Ag3Hf2Pt2Sc (Amm2)
functional: PBEsol
polycrystalline longitudinal elastic wave velocity v_l: 4.049 km s⁻¹
polycrystalline transverse sound velocity: 2.098 km s⁻¹
Θ_D (elastic): 264.7 K

Co2FeIn (Immm)
functional: MACE-MPA-0 (machine-learned potential)
polycrystalline longitudinal elastic wave velocity v_l: 5.379 km s⁻¹
polycrystalline transverse sound velocity: 2.731 km s⁻¹
Θ_D (elastic): 383.9 K

Cs3H6Ir (Fm-3m)
functional: SevenNet-l3i5+D3(BJ) (machine-learned potential)
polycrystalline longitudinal elastic wave velocity v_l: 2.734 km s⁻¹
polycrystalline transverse sound velocity: 1.140 km s⁻¹
Θ_D (elastic): 146.1 K

In3Bi3Te2Se4 (P1)
functional: r²SCAN
polycrystalline longitudinal elastic wave velocity v_l: 2.232 km s⁻¹
polycrystalline transverse sound velocity: 1.158 km s⁻¹
Θ_D (elastic): 121.0 K

FeIr2 (P-3m1)
functional: PBEsol
polycrystalline longitudinal elastic wave velocity v_l: 5.508 km s⁻¹
polycrystalline transverse sound velocity: 3.226 km s⁻¹
Θ_D (elastic): 450.6 K

zirconium disulphide (Fd-3m)
functional: PET-OMAD-S (machine-learned potential)
polycrystalline longitudinal elastic wave velocity v_l: 4.583 km s⁻¹
polycrystalline transverse sound velocity: 2.700 km s⁻¹
Θ_D (elastic): 315.3 K

Al3GaN3P (Pm)
functional: SevenNet-l3i5 (machine-learned potential)
polycrystalline longitudinal elastic wave velocity v_l: 7.899 km s⁻¹
polycrystalline transverse sound velocity: 4.222 km s⁻¹
Θ_D (elastic): 600.8 K

Mg3HgTe2Se2 (Cmm2)
functional: WC
polycrystalline longitudinal elastic wave velocity v_l: 3.540 km s⁻¹
polycrystalline transverse sound velocity: 1.585 km s⁻¹
Θ_D (elastic): 170.4 K

ordered Mg0.5Zn0.5SiSbAs (C2)
functional: PBEsol+U
polycrystalline longitudinal elastic wave velocity v_l: 4.628 km s⁻¹
polycrystalline transverse sound velocity: 2.508 km s⁻¹
Θ_D (elastic): 283.9 K

ordered Cs0.25Rb0.75GdSe2 (R-3m)
functional: r²SCAN
polycrystalline longitudinal elastic wave velocity v_l: 3.573 km s⁻¹
polycrystalline transverse sound velocity: 2.071 km s⁻¹
Θ_D (elastic): 215.7 K

Fe5Ni (P-1)
functional: PBEsol
remark: doubtful: it relaxed to a cell whose proportions differ from the given one's by over 8%
polycrystalline longitudinal elastic wave velocity v_l: 5.764 km s⁻¹
polycrystalline transverse sound velocity: 2.961 km s⁻¹
Θ_D (elastic): 442.6 K

TiCu2Ni3 (Imm2)
functional: HSE06
polycrystalline longitudinal elastic wave velocity v_l: 5.711 km s⁻¹
polycrystalline transverse sound velocity: 2.895 km s⁻¹
Θ_D (elastic): 423.1 K

Ge3Pb5Sc4 (Cm)
functional: r²SCAN
polycrystalline longitudinal elastic wave velocity v_l: 3.504 km s⁻¹
polycrystalline transverse sound velocity: 1.868 km s⁻¹
Θ_D (elastic): 217.8 K

NiPt5 (Pm)
functional: PBEsol
polycrystalline longitudinal elastic wave velocity v_l: 4.228 km s⁻¹
polycrystalline transverse sound velocity: 1.801 km s⁻¹
Θ_D (elastic): 248.6 K

half-Heusler BiLiMg (F-43m)
functional: PET-OMAD-S (machine-learned potential)
polycrystalline longitudinal elastic wave velocity v_l: 3.355 km s⁻¹
polycrystalline transverse sound velocity: 2.003 km s⁻¹
Θ_D (elastic): 223.9 K

BaH2SSr (C2/m)
functional: PBEsol
polycrystalline longitudinal elastic wave velocity v_l: 4.347 km s⁻¹
polycrystalline transverse sound velocity: 2.490 km s⁻¹
Θ_D (elastic): 291.3 K

IrRh5VW (Amm2)
functional: HSE06
polycrystalline longitudinal elastic wave velocity v_l: 6.164 km s⁻¹
polycrystalline transverse sound velocity: 3.398 km s⁻¹
Θ_D (elastic): 472.5 K

B4Co3Ni (Pm)
functional: PBEsol
polycrystalline longitudinal elastic wave velocity v_l: 8.182 km s⁻¹
polycrystalline transverse sound velocity: 4.349 km s⁻¹
Θ_D (elastic): 735.6 K

ordered GaAlSTe0.5Se1.5 (P1)
functional: PBEsol
polycrystalline longitudinal elastic wave velocity v_l: 3.730 km s⁻¹
polycrystalline transverse sound velocity: 2.199 km s⁻¹
Θ_D (elastic): 248.8 K

MnCoPtAl (F-43m)
functional: SevenNet-0 (machine-learned potential)
polycrystalline longitudinal elastic wave velocity v_l: 4.458 km s⁻¹
polycrystalline transverse sound velocity: 1.317 km s⁻¹
Θ_D (elastic): 187.9 K

rock-salt uranium monobismuthide
functional: PET-OMat-S (machine-learned potential)
polycrystalline longitudinal elastic wave velocity v_l: 2.632 km s⁻¹
polycrystalline transverse sound velocity: 1.308 km s⁻¹
Θ_D (elastic): 136.8 K

AlCo2Mo (Fm-3m)
functional: PET-OMat-S (machine-learned potential)
polycrystalline longitudinal elastic wave velocity v_l: 5.497 km s⁻¹
polycrystalline transverse sound velocity: 2.365 km s⁻¹
Θ_D (elastic): 340.7 K

In6Ga4As3P3Sb4 (C222)
functional: PET-OMat-S (machine-learned potential)
polycrystalline longitudinal elastic wave velocity v_l: 4.067 km s⁻¹
polycrystalline transverse sound velocity: 2.303 km s⁻¹
Θ_D (elastic): 248.7 K

Fe2Ni3Pt4 (C2/m)
functional: PBEsol
polycrystalline longitudinal elastic wave velocity v_l: 4.947 km s⁻¹
polycrystalline transverse sound velocity: 2.556 km s⁻¹
Θ_D (elastic): 363.8 K

PoRa (Fm-3m)
functional: PET-MAD-S 1.6 (machine-learned potential)
polycrystalline longitudinal elastic wave velocity v_l: 2.664 km s⁻¹
polycrystalline transverse sound velocity: 1.607 km s⁻¹
Θ_D (elastic): 143.8 K

PdAu5InSb (Amm2)
functional: r²SCAN
polycrystalline longitudinal elastic wave velocity v_l: 3.004 km s⁻¹
polycrystalline transverse sound velocity: 0.916 km s⁻¹
Θ_D (elastic): 117.4 K

MnCr2WO8 (Cmmm)
functional: PBEsol
remark: not the ground state
polycrystalline longitudinal elastic wave velocity v_l: 7.200 km s⁻¹
polycrystalline transverse sound velocity: 3.832 km s⁻¹
Θ_D (elastic): 593.3 K

ordered Sn0.375Si0.125Ge0.5C (Fmm2)
functional: PET-OMat-S (machine-learned potential)
polycrystalline longitudinal elastic wave velocity v_l: 7.169 km s⁻¹
polycrystalline transverse sound velocity: 4.443 km s⁻¹
Θ_D (elastic): 613.4 K

zinc-blende BePo (F-43m)
functional: PET-MAD-S 1.6 (machine-learned potential)
polycrystalline longitudinal elastic wave velocity v_l: 3.539 km s⁻¹
polycrystalline transverse sound velocity: 2.112 km s⁻¹
Θ_D (elastic): 237.9 K

AlAs4GaSiZn (I-4)
functional: PBEsol
polycrystalline longitudinal elastic wave velocity v_l: 5.304 km s⁻¹
polycrystalline transverse sound velocity: 3.035 km s⁻¹
Θ_D (elastic): 357.8 K

GeNb2SiW (Pmc21)
functional: PBEsol
polycrystalline longitudinal elastic wave velocity v_l: 6.089 km s⁻¹
polycrystalline transverse sound velocity: 3.416 km s⁻¹
Θ_D (elastic): 454.1 K

Ta5NbIn2 (I4/mmm)
functional: PBEsol
polycrystalline longitudinal elastic wave velocity v_l: 4.423 km s⁻¹
polycrystalline transverse sound velocity: 2.376 km s⁻¹
Θ_D (elastic): 299.4 K